Relaxed structures from a DFT study of a Ge vacancy near the interface of SiO2 on Si0.5Ge0.5(001) strained to Si

They can include metastable forms and reference structures, such as a clean host or a free molecule. Learned potentials proposed many of the starting structures, and made any amorphous part.

A periodic cell (Ge43H6O69Si89, charge -3, net moment 1 μB), relaxed in r2SCAN:
207
Lattice="10.8886 0 0 0 10.8886 0 0.5626 0.159 30.5215" pbc="T T T"
O 2.87 8.159 0.125
O 8.382 2.666 0.248
Si 1.702 7.086 0.616
Si 1.335 1.245 0.744
Si 4.412 4.141 0.673
Si 3.942 9.315 0.654
Si 7.285 1.551 0.797
Si 7.505 7.348 0.785
Si 9.144 9.102 0.774
Si 9.444 3.78 0.865
Si 2.807 5.391 1.888
Si 8.32 5.491 2.025
Ge 0.145 8.228 1.987
Ge 5.621 8.223 1.973
Si 2.818 10.874 2.036
Ge 5.729 2.8 2.1
Si 8.276 10.82 2.139
Ge 0.101 2.626 2.201
Ge 4.207 6.751 3.346
Ge 4.234 1.363 3.415
Si 1.54 4.074 3.421
Si 7.02 4.179 3.529
Ge 9.711 6.795 3.46
Si 1.494 9.544 3.462
Si 6.89 9.548 3.516
Ge 9.617 1.263 3.593
Si 2.912 2.773 4.825
Si 8.263 8.145 4.844
Si 2.901 8.193 4.782
Si 8.305 2.749 4.899
Ge 0.179 5.399 4.878
Ge 5.617 5.517 4.916
Ge 5.497 10.812 4.945
Ge 0.143 10.798 4.966
Ge 1.585 1.357 6.245
Ge 1.606 6.799 6.237
Ge 6.96 1.336 6.28
Si 4.205 4.132 6.259
Si 9.641 4.09 6.277
Si 4.31 9.27 6.345
Si 9.58 9.472 6.288
Ge 6.747 7.125 6.427
Ge 5.59 2.773 7.65
Si 8.226 5.498 7.591
Ge 0.156 8.164 7.634
Si 2.92 10.763 7.608
Ge 0.172 2.751 7.687
Si 2.993 5.534 7.718
Si 8.191 10.741 7.717
Ge 4.535 7.202 8.773
Si 6.716 9.245 8.861
Ge 4.207 1.324 9.007
Ge 9.591 1.316 9.015
Si 1.609 4.121 9.006
Si 6.976 4.131 9.048
Ge 9.639 6.771 9.029
Si 1.53 9.518 9.045
Si 8.261 8.215 10.329
Si 2.913 2.751 10.411
Si 8.3 2.754 10.437
Ge 11.061 5.382 10.419
Ge 5.548 5.527 10.356
Si 2.933 8.175 10.368
Ge 5.615 10.8 10.36
Ge 11.017 10.85 10.44
Ge 1.572 1.362 11.811
Ge 6.899 1.375 11.812
Si 4.256 4.114 11.799
Si 9.673 4.069 11.84
Ge 1.58 6.8 11.786
Ge 7.021 6.806 11.807
Si 9.59 9.473 11.768
Si 4.167 9.583 11.804
Ge 5.598 8.251 13.139
Si 8.229 10.809 13.132
Ge 11.082 2.733 13.225
Si 2.924 5.417 13.208
Si 8.349 5.423 13.245
Ge 10.98 8.123 13.157
Ge 5.571 2.807 13.312
Si 2.877 10.894 13.287
Ge 9.617 1.249 14.467
Si 1.467 9.45 14.521
Si 1.606 4.085 14.615
Ge 4.28 6.865 14.579
Si 6.915 9.542 14.63
Si 7.027 4.146 14.694
Ge 9.655 6.792 14.713
Ge 4.18 1.416 14.783
Si 10.94 10.717 15.829
Si 8.377 2.661 15.927
Si 2.815 8.176 15.939
Si 8.267 8.237 16.045
Ge 11.14 5.399 16.054
Ge 5.826 5.713 16.077
Ge 5.627 10.899 16.143
Si 3.032 3.005 16.186
O 1.081 0.858 16.592
Si 10.083 3.618 17.201
Si 4.244 4.613 17.32
Si 3.995 9.607 17.336
Si 9.436 9.752 17.328
Si 7.329 1.17 17.388
Si 1.846 6.583 17.358
Si 0.807 2.017 17.682
O 2.301 2.663 17.688
Ge 6.943 7.19 17.748
O 3.084 5.643 17.903
O 8.424 10.935 17.909
H 3.09 10.544 18.063
O 5.024 3.982 18.621
H 9.667 3.996 18.568
O 6.832 2.013 18.714
O 1.128 7.203 18.699
O 10.005 8.968 18.675
Si 5.354 8.557 18.867
O 11.236 1.254 19.048
Si 6.337 3.412 19.353
O 7.559 4.487 19.433
Si 10.651 7.673 19.405
O 9.61 6.418 19.469
Si 8.017 6.05 19.624
O 5.953 9.847 19.741
O 4.773 7.543 20.052
Si 10.935 1.258 20.618
O 5.864 3.113 20.866
O 11.064 8.143 20.91
O 9.345 1.197 20.995
O 0.674 2.614 21.212
O 7.763 6.347 21.233
Si 5.655 10.416 21.221
O 0.708 10.792 21.241
O 4.657 0.796 21.294
O 3.273 2.981 21.519
Si 4.591 7.684 21.65
Si 4.738 2.356 21.723
O 1.612 4.982 21.912
Si 10.941 9.441 21.856
O 7.047 10.919 21.855
O 3.066 7.287 22.024
Si 8.609 0.261 22.104
Si 1.801 3.361 22.078
O 4.956 9.214 22.073
O 9.358 9.715 22.111
O 5.545 6.689 22.491
Si 7.048 6.127 22.668
Si 2.35 6.088 22.834
O 7.02 4.565 23.133
O 5.232 2.544 23.26
O 0.786 9.168 23.264
O 8.769 0.953 23.551
O 1.553 2.853 23.59
O 3.487 5.255 23.633
O 1.345 6.701 23.935
O 7.748 6.971 23.868
Si 6.233 3.512 24.091
H 2.016 3.264 24.329
Si 0.683 8.082 24.451
O 10.041 7.774 24.786
O 7.236 2.566 24.932
Si 8.121 1.211 25.001
O 5.371 4.373 25.158
Si 3.946 5.124 25.168
Si 8.604 7.228 25.219
O 7.214 10.81 25.429
O 2.78 4.207 25.829
O 4.068 6.584 25.832
O 1.412 8.647 25.756
O 9.356 1.453 26.012
O 8.753 5.823 26.022
O 7.962 8.372 26.177
O 5.45 8.845 26.218
Si 6.896 9.569 26.442
H 2.856 10.615 26.394
O 0.797 2.684 26.669
Si 4.566 7.671 26.933
Si 2.161 9.448 26.95
Si 2.068 3.567 27.142
Si 10.189 2.238 27.154
O 9.39 3.619 27.471
Si 9.004 5.199 27.506
O 3.263 8.402 27.558
O 3.162 2.624 27.853
O 5.314 4.171 27.916
O 6.936 10.189 27.934
O 5.443 6.846 28.018
O 1.079 9.949 28.035
O 1.648 4.784 28.096
O 5.418 1.461 28.241
O 10.226 6.042 28.18
O 7.628 5.36 28.324
O 10.365 1.182 28.365
Si 4.615 2.833 28.543
Si 6.046 5.456 28.619
Si 6.177 0.245 29.028
Si 0.606 5.542 29.084
Si 11.036 10.767 29.093
O 9.926 9.76 29.7
O 1.429 6.734 29.784
O 5.103 10.221 29.817
H 7.781 7.284 29.866
O 7.263 0.939 29.981
O 4.484 3.131 30.117
O 10.905 4.466 30.112
O 5.772 5.385 30.208
O 1.016 0.353 30.349
H 2.471 2.324 30.282

A periodic cell (Ge43H6O69Si89), relaxed in r2SCAN:
207
Lattice="10.8886 0 0 0 10.8886 0 0.5626 0.159 30.5215" pbc="T T T"
O 2.872 8.151 0.176
O 8.379 2.662 0.298
Si 1.701 7.071 0.623
Si 4.413 4.126 0.664
Si 3.944 9.316 0.663
Si 1.327 1.244 0.752
Si 7.287 1.532 0.807
Si 7.511 7.361 0.817
Si 9.156 9.11 0.801
Si 9.447 3.783 0.876
Si 2.817 5.385 1.905
Si 8.317 5.494 2.042
Ge 0.152 8.216 2.011
Ge 5.63 8.246 2.003
Si 2.82 10.871 2.047
Ge 5.72 2.774 2.102
Ge 0.104 2.634 2.22
Si 8.285 10.822 2.174
Ge 4.225 6.756 3.344
Ge 4.229 1.352 3.434
Si 1.55 4.072 3.441
Si 7.015 4.158 3.51
Ge 9.722 6.785 3.484
Si 1.505 9.54 3.472
Ge 9.62 1.273 3.611
Si 6.888 9.573 3.559
Si 2.909 2.755 4.844
Si 2.907 8.167 4.787
Si 8.305 8.185 4.849
Si 8.312 2.777 4.904
Ge 0.19 5.389 4.911
Ge 5.565 5.431 4.885
Ge 0.154 10.804 4.958
Ge 5.546 10.893 5.005
Ge 1.563 1.361 6.254
Si 4.211 4.082 6.3
Si 9.657 4.062 6.305
Ge 1.61 6.817 6.26
Ge 6.974 6.82 6.29
Si 4.179 9.432 6.33
Si 9.614 9.494 6.299
Ge 6.962 1.471 6.365
Ge 0.191 8.192 7.643
Ge 11.026 2.706 7.678
Si 2.874 5.389 7.716
Si 8.322 5.432 7.69
Si 2.882 10.858 7.665
Si 8.267 10.854 7.681
Ge 5.636 2.933 7.841
Ge 5.537 8.047 7.819
Ge 4.207 1.392 9.04
Ge 9.709 6.802 9.03
Ge 9.609 1.345 9.082
Si 1.511 4.04 9.057
Si 1.551 9.519 9.051
Si 6.943 9.509 9.077
Si 6.992 4.373 9.323
Ge 4.239 6.495 9.367
Si 8.327 8.152 10.391
Ge 5.555 10.882 10.448
Si 2.874 2.754 10.452
Si 8.3 2.791 10.522
Ge 11.037 5.374 10.461
Si 2.857 8.153 10.498
Ge 11.037 10.831 10.495
Ge 6.993 6.512 11.489
Si 4.212 4.301 11.583
Si 4.2 9.523 11.845
Si 9.585 9.483 11.811
Ge 1.595 1.323 11.855
Ge 6.892 1.421 11.867
Si 9.713 4.035 11.913
Ge 1.496 6.787 11.88
Ge 5.64 8.047 13.002
Si 8.201 10.803 13.149
Ge 5.525 2.944 13.208
Si 2.905 5.389 13.199
Si 8.341 5.42 13.204
Ge 10.932 8.14 13.222
Ge 11.105 2.678 13.274
Si 2.904 10.86 13.312
Ge 9.599 1.218 14.486
Si 1.475 9.438 14.544
Si 6.908 9.43 14.548
Si 1.611 4.053 14.629
Ge 4.283 6.819 14.553
Ge 4.194 1.45 14.729
Si 7.019 4.166 14.669
Ge 9.618 6.776 14.726
Si 10.937 10.7 15.848
Si 8.366 2.665 15.903
Si 2.841 8.154 15.917
Ge 11.132 5.383 16.037
Ge 5.639 10.866 16.035
Ge 5.815 5.697 16.085
Si 8.244 8.215 16.051
Si 3.034 2.983 16.204
O 1.067 0.868 16.573
Si 10.075 3.61 17.191
Si 7.313 1.157 17.345
Si 4.237 4.595 17.338
Si 1.838 6.578 17.344
Si 4.011 9.617 17.288
Si 9.421 9.736 17.335
Si 0.792 2.002 17.697
O 2.292 2.642 17.687
Ge 6.936 7.163 17.76
O 3.063 5.625 17.877
O 8.409 10.932 17.867
H 3.086 10.575 17.957
H 9.644 4.013 18.541
O 6.774 1.999 18.641
O 5.015 3.994 18.638
O 1.109 7.222 18.652
O 9.968 8.946 18.669
Si 5.345 8.565 18.86
O 11.203 1.23 19.037
Si 6.328 3.387 19.35
O 7.562 4.451 19.398
O 9.611 6.393 19.435
Si 10.64 7.659 19.404
Si 8.029 6.005 19.634
O 5.95 9.849 19.715
O 4.733 7.548 20.008
Si 10.938 1.236 20.627
O 5.886 3.067 20.857
O 11.062 8.124 20.896
O 9.35 1.184 21.009
O 0.702 2.593 21.183
O 7.784 6.301 21.229
Si 5.657 10.401 21.216
O 0.713 10.763 21.223
O 4.654 0.775 21.284
O 3.293 2.98 21.501
Si 4.578 7.663 21.623
Si 4.743 2.332 21.724
O 7.053 10.897 21.838
O 1.613 4.958 21.928
Si 10.945 9.42 21.856
O 3.06 7.259 22.005
O 4.961 9.186 22.044
Si 8.611 0.239 22.113
Si 1.818 3.339 22.072
O 9.362 9.692 22.102
O 5.548 6.658 22.428
Si 7.042 6.098 22.663
Si 2.355 6.068 22.842
O 7.007 4.541 23.131
O 5.239 2.516 23.258
O 0.787 9.142 23.262
O 8.766 0.912 23.567
O 1.578 2.8 23.574
O 3.501 5.246 23.639
O 7.723 6.948 23.869
O 1.365 6.69 23.952
Si 6.232 3.486 24.097
H 2.021 3.218 24.32
Si 0.676 8.061 24.454
O 10.031 7.739 24.768
O 7.243 2.55 24.939
Si 8.121 1.192 25.014
O 5.368 4.338 25.173
Si 3.953 5.106 25.174
Si 8.593 7.207 25.211
O 7.208 10.801 25.46
O 2.779 4.202 25.845
O 1.372 8.638 25.776
O 4.089 6.56 25.852
O 9.352 1.438 26.035
O 8.742 5.808 26.035
O 7.959 8.35 26.18
O 5.445 8.836 26.258
H 2.84 10.598 26.411
Si 6.899 9.549 26.452
O 0.794 2.678 26.694
Si 4.559 7.655 26.95
Si 2.147 9.427 26.955
Si 2.073 3.555 27.148
Si 10.183 2.23 27.165
O 9.385 3.609 27.508
Si 9.001 5.191 27.511
O 3.245 8.376 27.571
O 3.166 2.612 27.871
O 5.333 4.157 27.949
O 6.951 10.161 27.96
O 1.665 4.761 28.134
O 5.424 6.839 28.065
O 1.085 9.928 28.076
O 10.227 6.029 28.199
O 5.431 1.45 28.279
O 10.369 1.181 28.396
O 7.64 5.375 28.362
Si 4.618 2.821 28.547
Si 6.054 5.454 28.632
Si 6.193 0.224 29.031
Si 0.609 5.528 29.084
Si 11.043 10.765 29.102
O 9.933 9.765 29.748
O 1.424 6.72 29.817
O 5.119 10.21 29.85
H 7.762 7.292 29.909
O 7.272 0.902 30.019
O 4.472 3.118 30.135
O 10.912 4.473 30.15
O 5.789 5.372 30.239
H 2.474 2.333 30.31
O 1.01 0.342 30.388

A periodic cell (Ge43H6O69Si89, charge -4), relaxed in r2SCAN:
207
Lattice="10.8886 0 0 0 10.8886 0 0.5626 0.159 30.5215" pbc="T T T"
O 2.858 8.14 0.129
O 8.369 2.634 0.263
Si 1.692 7.071 0.639
Si 4.404 4.13 0.695
Si 3.928 9.296 0.667
Si 1.326 1.234 0.75
Si 7.271 1.52 0.818
Si 7.488 7.335 0.795
Si 9.129 9.083 0.795
Si 9.431 3.756 0.873
Si 2.805 5.387 1.914
Si 8.309 5.474 2.024
Ge 0.13 8.211 2.006
Ge 5.606 8.207 1.992
Si 2.806 10.86 2.041
Ge 5.71 2.763 2.111
Ge 0.091 2.611 2.211
Si 8.254 10.79 2.172
Ge 4.217 1.332 3.44
Si 1.531 4.067 3.431
Ge 4.201 6.75 3.387
Si 7.016 4.148 3.518
Ge 9.683 6.781 3.481
Si 1.484 9.533 3.473
Ge 9.606 1.242 3.602
Si 6.862 9.518 3.557
Si 2.902 2.769 4.832
Si 2.867 8.186 4.814
Si 8.308 2.738 4.904
Ge 0.177 5.397 4.891
Ge 5.597 5.442 4.911
Si 8.235 8.116 4.888
Ge 0.134 10.791 4.98
Ge 5.479 10.792 4.988
Ge 1.544 1.397 6.25
Ge 6.943 1.347 6.282
Si 4.166 4.125 6.29
Si 9.66 4.06 6.287
Ge 1.617 6.767 6.274
Si 9.578 9.451 6.303
Ge 6.808 6.933 6.432
Si 4.182 9.347 6.407
Si 8.265 5.418 7.603
Si 2.835 10.841 7.617
Ge 0.189 2.779 7.706
Ge 5.591 2.786 7.663
Ge 0.169 8.164 7.652
Si 8.209 10.775 7.7
Si 3.115 5.631 7.774
Ge 4.951 7.686 8.223
Ge 9.598 1.335 9.03
Ge 4.186 1.352 9.01
Si 1.661 4.174 8.977
Ge 9.641 6.76 9.025
Si 6.776 9.379 8.969
Si 6.95 4.144 9.09
Si 1.532 9.531 9.072
Ge 5.427 5.634 10.207
Si 3.078 8.177 10.212
Si 2.919 2.794 10.416
Si 8.307 2.776 10.44
Ge 0.211 5.404 10.411
Si 8.26 8.178 10.359
Ge 5.58 10.867 10.416
Ge 11.008 10.855 10.45
Ge 1.67 6.858 11.698
Ge 1.584 1.376 11.801
Ge 6.923 1.407 11.837
Si 9.699 4.091 11.831
Si 4.314 4.15 11.762
Ge 6.963 6.751 11.773
Si 9.593 9.469 11.773
Si 4.137 9.574 11.787
Ge 11.021 8.111 13.116
Ge 5.601 8.257 13.11
Si 8.235 10.807 13.141
Ge 11.096 2.746 13.219
Si 2.947 5.432 13.161
Si 8.353 5.437 13.224
Ge 5.562 2.822 13.315
Si 2.886 10.903 13.283
Ge 9.63 1.258 14.462
Si 1.468 9.459 14.504
Si 1.629 4.11 14.589
Ge 4.282 6.877 14.559
Si 6.909 9.537 14.623
Si 7.042 4.152 14.677
Ge 9.674 6.799 14.685
Ge 4.184 1.421 14.789
Si 10.944 10.717 15.824
Si 8.379 2.665 15.921
Si 2.814 8.182 15.927
Ge 11.154 5.406 16.038
Si 8.277 8.235 16.029
Ge 5.83 5.717 16.056
Ge 5.629 10.897 16.146
Si 3.039 3.021 16.175
O 1.089 0.842 16.609
Si 10.091 3.624 17.183
Si 4.253 4.625 17.309
Si 1.855 6.585 17.349
Si 3.997 9.601 17.335
Si 9.435 9.752 17.316
Si 7.334 1.168 17.381
Si 0.81 2.023 17.672
O 2.299 2.678 17.679
Ge 6.949 7.186 17.735
O 3.1 5.658 17.909
O 8.432 10.937 17.912
H 3.103 10.533 18.085
O 5.034 3.991 18.615
H 9.686 4.002 18.555
O 6.838 2.01 18.716
O 1.132 7.199 18.697
O 10.006 8.969 18.671
Si 5.358 8.543 18.859
O 0.354 1.276 19.054
Si 6.344 3.413 19.342
O 7.569 4.482 19.44
Si 10.653 7.672 19.393
O 9.612 6.419 19.477
Si 8.016 6.051 19.615
O 5.957 9.836 19.74
O 4.789 7.535 20.062
Si 10.931 1.265 20.617
O 5.864 3.117 20.859
O 11.068 8.142 20.903
O 9.34 1.204 20.998
O 0.666 2.613 21.235
O 7.759 6.343 21.233
Si 5.651 10.415 21.211
O 0.698 10.795 21.241
O 4.652 0.796 21.28
O 3.271 2.982 21.51
Si 4.737 2.356 21.707
Si 4.599 7.686 21.654
Si 10.931 9.439 21.843
O 1.613 4.98 21.923
O 7.038 10.927 21.853
O 3.073 7.285 22.031
Si 8.601 0.259 22.096
Si 1.805 3.359 22.082
O 4.952 9.22 22.075
O 9.346 9.71 22.094
O 5.552 6.703 22.514
Si 7.053 6.127 22.669
Si 2.353 6.089 22.838
O 7.013 4.566 23.14
O 5.227 2.541 23.249
O 0.764 9.169 23.26
O 8.766 0.933 23.553
O 1.579 2.846 23.598
O 3.484 5.253 23.642
O 1.344 6.707 23.934
O 7.773 6.963 23.865
Si 6.226 3.504 24.087
H 2.024 3.274 24.338
Si 0.684 8.089 24.452
O 10.052 7.774 24.823
O 7.229 2.554 24.923
Si 8.114 1.198 25
O 5.361 4.354 25.162
Si 3.941 5.114 25.177
Si 8.608 7.221 25.228
O 7.203 10.8 25.433
O 1.437 8.667 25.737
O 2.769 4.2 25.834
O 4.068 6.571 25.843
O 9.348 1.445 26.01
O 8.748 5.816 26.031
O 7.95 8.363 26.177
O 5.438 8.834 26.23
Si 6.885 9.56 26.448
H 2.86 10.621 26.452
O 0.789 2.675 26.676
Si 4.559 7.658 26.948
Si 2.155 9.441 26.968
Si 2.062 3.556 27.15
Si 10.18 2.225 27.159
O 9.378 3.605 27.471
Si 8.999 5.188 27.515
O 3.25 8.383 27.568
O 3.161 2.614 27.851
O 5.313 4.158 27.925
O 6.927 10.181 27.938
O 5.437 6.833 28.03
O 1.044 9.915 28.035
O 1.643 4.773 28.103
O 10.223 6.027 28.186
O 5.409 1.45 28.263
O 7.623 5.35 28.329
O 10.354 1.163 28.363
Si 4.607 2.824 28.558
Si 6.042 5.443 28.635
Si 6.167 0.226 29.044
Si 0.597 5.519 29.1
Si 11.021 10.749 29.103
O 9.907 9.757 29.72
O 1.416 6.707 29.806
O 5.094 10.194 29.82
H 7.749 7.294 29.874
O 7.26 0.91 29.993
O 4.461 3.135 30.125
O 10.884 4.427 30.102
O 5.77 5.37 30.221
O 1.024 0.34 30.335
H 2.456 2.318 30.288

A periodic cell (Ge43H6O69Si89, charge -3, net moment 1 μB), relaxed in r2SCAN:
207
Lattice="10.8886 0 0 0 10.8886 0 0.5626 0.159 30.5215" pbc="T T T"
O 2.858 8.146 0.134
O 8.372 2.653 0.258
Si 1.692 7.074 0.63
Si 1.329 1.234 0.74
Si 4.404 4.142 0.674
Si 3.931 9.303 0.656
Si 7.277 1.533 0.801
Si 7.5 7.341 0.791
Si 9.139 9.093 0.784
Si 9.439 3.767 0.867
Si 2.803 5.388 1.904
Si 8.32 5.486 2.026
Ge 0.134 8.218 2.005
Ge 5.614 8.214 1.977
Si 2.812 10.864 2.031
Ge 5.717 2.783 2.087
Ge 0.099 2.619 2.2
Si 8.272 10.808 2.151
Ge 4.215 1.366 3.405
Si 1.529 4.072 3.427
Ge 4.205 6.754 3.362
Si 7.021 4.154 3.506
Ge 9.702 6.784 3.485
Si 1.492 9.54 3.467
Si 6.874 9.541 3.525
Ge 9.616 1.254 3.594
Si 2.898 2.77 4.824
Si 2.873 8.177 4.798
Si 8.32 2.756 4.893
Ge 0.2 5.409 4.904
Ge 5.568 5.42 4.887
Si 8.263 8.16 4.86
Ge 5.511 10.857 4.926
Ge 0.144 10.8 4.968
Ge 1.547 1.391 6.253
Ge 6.96 1.371 6.276
Si 4.144 4.122 6.293
Si 9.666 4.071 6.286
Ge 1.662 6.753 6.298
Ge 6.868 6.884 6.337
Si 4.202 9.429 6.307
Si 9.607 9.463 6.304
Si 8.267 5.419 7.623
Ge 0.185 8.145 7.646
Si 2.855 10.837 7.621
Ge 0.193 2.783 7.709
Ge 5.578 2.786 7.654
Si 8.247 10.811 7.686
Si 3.175 5.637 7.828
Ge 5.194 7.875 7.933
Ge 9.618 1.349 9.04
Ge 4.186 1.355 9.018
Si 1.668 4.173 8.973
Ge 9.649 6.762 9.033
Si 6.836 9.433 8.972
Si 6.89 4.181 9.079
Si 1.591 9.466 9.059
Ge 5.307 5.665 10.251
Si 3.081 8.091 10.331
Si 2.9 2.782 10.423
Si 8.275 2.794 10.449
Ge 0.205 5.384 10.414
Si 8.255 8.164 10.368
Ge 5.569 10.859 10.419
Ge 11.042 10.821 10.45
Ge 1.576 1.365 11.811
Ge 6.913 1.4 11.841
Si 4.275 4.124 11.8
Si 9.682 4.089 11.839
Ge 1.622 6.817 11.765
Ge 6.931 6.751 11.776
Si 9.589 9.462 11.775
Si 4.154 9.56 11.818
Si 8.231 10.804 13.143
Ge 11.078 2.735 13.225
Si 2.921 5.405 13.21
Si 8.333 5.434 13.227
Ge 10.988 8.108 13.151
Ge 5.607 8.252 13.15
Ge 5.557 2.806 13.33
Si 2.878 10.899 13.293
Ge 9.619 1.25 14.47
Si 1.463 9.45 14.516
Si 1.601 4.085 14.623
Ge 4.273 6.863 14.577
Si 6.915 9.54 14.642
Si 7.034 4.147 14.69
Ge 9.648 6.785 14.708
Ge 4.175 1.412 14.802
Si 10.939 10.715 15.831
Si 8.376 2.659 15.931
Si 2.806 8.172 15.938
Si 8.271 8.233 16.049
Ge 11.133 5.396 16.061
Ge 5.82 5.706 16.074
Si 3.024 3.006 16.197
Ge 5.623 10.894 16.157
O 1.081 0.854 16.597
Si 10.08 3.614 17.209
Si 4.241 4.612 17.326
Si 3.986 9.598 17.34
Si 9.436 9.749 17.333
Si 7.327 1.166 17.393
Si 1.842 6.579 17.363
Si 0.803 2.012 17.688
O 2.296 2.659 17.701
Ge 6.942 7.179 17.745
O 3.087 5.649 17.911
O 8.425 10.933 17.913
H 3.088 10.537 18.074
O 5.023 3.98 18.627
H 9.662 3.984 18.577
O 6.831 2.009 18.72
O 1.125 7.199 18.705
O 10.005 8.967 18.682
Si 5.348 8.543 18.866
O 11.229 1.244 19.051
Si 6.335 3.408 19.357
O 7.558 4.481 19.438
Si 10.648 7.668 19.409
O 9.605 6.416 19.473
Si 8.013 6.045 19.626
O 5.95 9.834 19.738
O 4.775 7.53 20.055
Si 10.931 1.25 20.621
O 5.863 3.109 20.871
O 11.06 8.135 20.916
O 9.341 1.192 21
O 0.673 2.605 21.213
O 7.758 6.34 21.237
Si 5.65 10.408 21.216
O 0.702 10.784 21.245
O 4.654 0.79 21.287
O 3.272 2.975 21.521
Si 4.736 2.348 21.722
Si 4.588 7.678 21.651
O 1.608 4.974 21.913
Si 10.935 9.434 21.859
O 7.042 10.912 21.852
O 3.062 7.28 22.024
Si 8.602 0.254 22.105
Si 1.799 3.354 22.078
O 4.95 9.209 22.071
O 9.352 9.708 22.114
O 5.542 6.687 22.5
Si 7.043 6.121 22.672
Si 2.346 6.081 22.833
O 7.012 4.56 23.14
O 5.231 2.531 23.261
O 0.777 9.162 23.27
O 8.759 0.944 23.554
O 1.553 2.845 23.591
O 3.481 5.247 23.632
O 1.341 6.695 23.935
O 7.748 6.964 23.87
Si 6.226 3.503 24.094
H 2.008 3.263 24.331
Si 0.68 8.075 24.454
O 10.041 7.765 24.799
O 7.231 2.561 24.938
Si 8.114 1.204 25.004
O 5.358 4.358 25.162
Si 3.939 5.117 25.168
Si 8.6 7.22 25.223
O 7.206 10.804 25.434
O 2.767 4.207 25.83
O 4.066 6.576 25.832
O 1.414 8.641 25.756
O 9.351 1.444 26.015
O 8.745 5.815 26.028
O 7.955 8.365 26.179
O 5.442 8.839 26.221
Si 6.889 9.561 26.443
H 2.85 10.61 26.412
O 0.789 2.681 26.677
Si 4.56 7.663 26.934
Si 2.155 9.438 26.956
Si 2.063 3.562 27.143
Si 10.181 2.229 27.158
O 9.379 3.608 27.477
Si 8.999 5.191 27.51
O 3.256 8.39 27.563
O 3.162 2.618 27.846
O 5.318 4.162 27.921
O 6.929 10.18 27.937
O 5.438 6.839 28.02
O 1.064 9.93 28.038
O 1.651 4.777 28.106
O 10.224 6.03 28.182
O 5.412 1.455 28.259
O 7.627 5.358 28.333
O 10.359 1.172 28.369
Si 4.609 2.829 28.546
Si 6.044 5.451 28.622
Si 6.171 0.231 29.033
Si 0.601 5.528 29.089
Si 11.028 10.754 29.096
O 9.918 9.752 29.711
O 1.415 6.719 29.802
O 5.097 10.204 29.82
H 7.768 7.286 29.873
O 7.262 0.915 29.988
O 4.461 3.14 30.118
O 10.894 4.446 30.108
O 5.766 5.385 30.211
H 2.462 2.309 30.273
O 1.013 0.336 30.351
